Computed values

interstitial Ti atom located within the sheet of suspended monolayer TiS3 | HSE06 (remark: the same atoms are lower as another defect; such sites, shapes and spins missed their lab check) | net magnetic moment from spin at q = +2 0.0 μB
(0001) surface of β-Si3N4 bearing 6.0 NH2 and 6.0 NH per square nanometer, band of the symmetric N-H stretch of weakly hydrogen-bonded NH2 bonded to Hf and Si (one mode per cell) at the reacting site before the step N-Hf(NH2)(NEtMe)2* + NH3 → N-Hf(NH2)2(NEtMe)* + HNEtMe (earlier: Hf(NEtMe)4 binds at N-H and loses NEtMe as HNEtMe, then NH3 replaces the grafted group's NEtMe with NH2, releasing HNEtMe), supercell cross-section 1.5 nm² | r²SCAN+rVV10 (remark: not checked against measurements) | absolute IR intensity A per cell (E-field perpendicular to the surface) 0.1 km/mol
Ni2Al3 (P-3m1), free-standing [2-1-10] nanowire (d = 0.46 nm), wire stoichiometry Al3Ni2, 5 atoms in the 1D unit cell | r2SCAN (remark: not checked against measurements) | per-atom excess energy E_exc vs. bulk (0 K) 1.570 eV/atom | energy relative to bulk, normalised to the nominal surface area (T = 0 K) 2.16 J/m2
MgCp2 adsorbed on GaN(0001), with NH2 on three in four of the top Ga atoms and NH3 on the rest, non-dissociative adsorption, θ = 0.95 nm⁻² | r²SCAN+rVV10 (remark: not checked against measurements; the slab has an unscreened polarization field) | binding energy to the surface (negative if bound) -0.52 eV
dissociation of adsorbed HCOOH to adsorbed HCO and OH on the Mo(110) surface with N(CH3)2 preadsorbed at a coverage of 2.7 nm⁻², cell cross-section 1.12 nm^2 | rev-vdW-DF2 (remark: not checked against measurements) | reaction energy with each species adsorbed separately -1.60 eV
InGaZnO4 (P2/m), tin-fluorine pair (Sn_{Ga}–F_{i}), cation-ordered structure, total magnetic moment 1 μB for q = +1 and 0 μB for q = 0 | HSE06 + one-dimensional multiphonon theory (remark: one vibration describes it poorly; other routes probably dominate; such values missed their lab check badly, and real capture can be far faster) | direct multiphonon electron capture cross-section at 300 K, charge state +1 5e-16 cm² | direct multiphonon electron capture cross-section at 150 K, charge state +1 4.9e-16 cm² | direct multiphonon electron capture cross-section at 450 K, charge state +1 4.5e-16 cm² | direct multiphonon electron capture coefficient at 300 K for the defect in charge state +1 1.2e-08 cm³/s | Eσ for electron capture near 300 K, initial charge state q = +1 0.00 eV
clean monoclinic HfO2(-111) surface, O atom (bonded to Mo) of intact adsorbed MoOCl4, adsorption density 0.76 nm⁻² | r²SCAN on r²SCAN+rVV10 geometries | ground-state q_Bader(O) -0.69 e
cubic BAs (F-43m), C on As's site next to C on As's site, charge 0, Cs symmetry, local vibrational mode: the 3rd highest of 12 found about its light atoms | HSE06 at r²SCAN's lattice (remark: the structure may be metastable in r2SCAN; further local modes may be missing) | harmonic frequency calculated in the 64-atom host supercell with one k-point 912 cm-1
periclase (MgO), fluorine-titanium pair (F_{O}–Ti_{Mg}), charge 0, spin 3/2, about Cs symmetry, nucleus: Mg with 5 O at 2.03 to 2.13 Å, 2.93 Å from the atom with the most spin, mean of 2 alike | r²SCAN on HSE06 geometries (remark: the isotropic part lacks core polarization) | ²⁵Mg isotropic hyperfine coupling constant -7.83 MHz | anisotropic ²⁵Mg hyperfine coupling constant b (A∥ = a + 2b) -0.62 MHz
c-Si, gold-chromium pair (Au_{Si}–Cr_{i}), charge -1, spin 2, about Cs symmetry, nucleus: Si with 4 Si at 2.32 to 2.44 Å and 1 Cr at 2.49 Å, 2.49 Å from the atom with the most spin, mean of 2 alike | DD-PBE0 on HSE06 geometries (remark: sensitive to the k-mesh; the isotropic part lacks core polarization) | isotropic HFCC of ²⁹Si 8.00 MHz | silicon-29 dipolar hyperfine coupling constant (A∥ − A_iso)/2 1.43 MHz
CHOH adsorbed on Ru(10-15) precovered with 1.2 dmbd per nm², 1.69 nm² cell, dmbd: 2,3-dimethylbutadiene | rev-vdW-DF2 | shortest adsorbate-to-substrate C–Ru bond distance 2.04 angstrom | length of the C–H bond in the adsorbed state 1.11 angstrom | length of the C–O bond in the adsorbed state 1.39 angstrom | length of the O–H bond in the adsorbed state 0.99 angstrom
NH3-promoted aqueous-phase hydrolysis of the Ge-Si linkage in the GeH(SiH3)2-SiH3 cluster representing SiGe, 3 extra explicit H2O, [etchant] = 1 M, direct route, no adduct | ωB97M-V/C-PCM//B3LYP-D4 (remark: this method missed its lab check; ωB97M-V's barriers for Ge and SiGe are far above those from measured etch rates) | effective activation Gibbs energy at 25 °C (maximum rise above the lowest preceding minimum, reactants included) 182.9 kJ/mol | base-10 logarithm of the per-bond Eyring rate in s⁻¹ at 25 °C and an etchant concentration of 1 mol L⁻¹ -19.3
a-In-Zn-O (cation ratio In:Zn = 1:2), O atom (bonded to 1 In and 3 Zn; 3.22 Å from the defect) at an O vacancy (charge +2; the missing O was bonded to 2 In and 2 Zn; nearest metals Zn at 1.7 Å, In at 2.2 Å, In at 2.3 Å, Zn at 2.9 Å and Zn at 3.2 Å) | LAK on r²SCAN geometries (remark: such values missed their lab check; a learned potential made the glass) | ¹⁷O quadrupole coupling C_Q (eQV_zz/h) -2.16 MHz
zincblende AlAs (F-43m), hydrogen interstitial defect, spin-polarized, total moment 0 μB at charge state +1 and 1 μB at charge state 0 | HISS (remark: one charge is never the lowest (negative U); one vibration describes it poorly; from an extrapolated curve; such barriers missed their lab check, and real ones can be far lower) | classical barrier for electron capture at charge state +1 (configuration-coordinate diagram) 0.14 eV
amorphous oxide with a metal composition of In:Ga:Zn = 2:1:2, nearest metal to an H on metal at an O vacancy holding two H (charge 0) | r2SCAN (remark: such values missed their lab check, which had only other elements; a learned potential made the glass; some sites include a lasting rearrangement of the glass) | absolute value of C_Q(¹¹⁵In), averaged over 7 In-occupied sites 282 MHz | min. absolute ¹¹⁵In QCC (C_Q, 7 In sites) 113 MHz | magnitude of the ¹¹⁵In NQCC C_Q, highest of 7 In-occupied sites 471 MHz | spread (1 s.d.) in the absolute value of the nuclear quadrupole coupling constant C_Q of ¹¹⁵In among 7 sites where the atom is indium 133 MHz
zinc-blende GaP (F-43m), O on P's site next to a vacancy of Ga, charge -1, spin 1/2, about C1 symmetry, nucleus: Ga with 4 P at 2.33 to 2.38 Å, 2.33 Å from the atom with the most spin | PBEsol on HSE06 geometries | spin density integrated over the atom's Voronoi cell 0.009 electrons
bare Ge(111), with adatoms and rest atoms (2×2), etch step COF2(g) → COF (on 1 Ge) + F (on 1 Ge) (COF2 breaking its C-F bond), supercell cross-section 1.66 nm² | rev-vdW-DF2//r²SCAN+rVV10 (remark: not checked against measurements) | reactant adsorption energy (negative if bound) -0.21 eV | reaction energy ΔEr (product relative to isolated reactants) -1.33 eV
Ir(c-CCHCHCHCH)(CH2CHCHCH2)* → Ir(CH2CHCHCH2)* + c-CCHCHCHCH* on Ir(100) | RPBE//rev-vdW-DF2 (remark: this method puts whole depositions too far uphill; an adsorbate's ring lies on the surface, and has nearly left its metal) | reaction energy with each species adsorbed separately 0.31 eV
SiO2 on (1-100) 4H-SiC, Si atom (bonded to 3 C at 1.86 to 1.88 Å; 0.0 Å from the defect's centre; 0.4 Å into the 4H-SiC from the interface) at a Si dangling bond (backed by three C) (charge 0; spin moment 1 μB; 0.4 Å into the 4H-SiC from the interface) in a stack | HSE06 ΔSCF (remark: atoms' shifts narrowly missed their lab check; one small model of the interface; the mean of any spin-split line; the frozen core made Si's shifts 12% too large in test molecules) | shift in the silicon 2p core-electron binding energy from its mean inside the pristine 4H-SiC -0.30 eV
interstitial Rh atom in low-density a-SiO2, q = 0 e, averaged over the simulation cells | PBEsol on r²SCAN geometries (remark: not checked against measurements; the glass is a bond-switching model) | Em (10 Å, from lowest-energy site) 1.39 eV
Zr- and O-deficient BaZrO3 perovskite (1 V_Zr and 2 V_O in 8 formula units), lowest-energy configuration found, zero stress, space group Pm, pseudocubic axes with a ≤ b ≤ c | r²SCAN+rVV10 (remark: not checked against measurements) | unit cell parameter a 4.168 angstrom | unit-cell dimension b 4.172 angstrom | lattice constant c 4.221 angstrom | unit-cell volume per formula unit (V/Z) 73.40 Å^3 | average cation–anion–cation bond angle between linked octahedra 169.7 deg | largest cell-angle deviation Δθ_max from 90° 0.4 deg
Hf-site co-substituted SrHfO3 perovskite (1 Zn + 2 Ta, 8-f.u. cell), most stable configuration found, fully relaxed, P-1 symmetry, pseudocubic a ≤ b ≤ c | PBEsol (remark: not checked against measurements) | unit cell parameter a 4.031 angstrom | unit-cell dimension b 4.045 angstrom | lattice constant c 4.053 angstrom | unit-cell volume per formula unit (V/Z) 66.09 Å^3 | average cation–anion–cation bond angle between linked octahedra 158.1 deg | largest cell-angle deviation Δθ_max from 90° 0.3 deg
the aqueous cleavage of the Si-Si bond of SiF3-Si(SiH3)(GeH3)2 (a cluster model of SiGe) by HF2⁻, 3 further explicit waters, etchant at 1 mol/L, associative path | LC-ωPBE-D3(BJ)/SMD//B3LYP-D4 (remark: this method missed its lab check) | free energy of the fourth TS referenced to the isolated reactants, Si-O forming, H transferred, T = 25 °C 48.4 kJ/mol | free energy of the fourth intermediate referenced to the isolated reactants, bond broken with a new group on the centre, T = 25 °C 31.7 kJ/mol | TS5 Gibbs energy minus the sum of the isolated reactant Gibbs energies (2 H transfers, T = 25 °C) 43.7 kJ/mol | ΔG(separated reactants → product complex) at 25 °C -120.4 kJ/mol
Gd-substituted polar orthorhombic HfO2 with Gd on 6.25% of cation sites and 1.56% of the O sites vacant to compensate it, (111)-oriented film at -2% biaxial strain, single Hf30Gd2O63 special quasirandom structure, lowest unconstrained polarization-switching path found for 32 formula units | PBEsol (remark: not checked against measurements) | polarisation switching barrier 36.1 meV per formula unit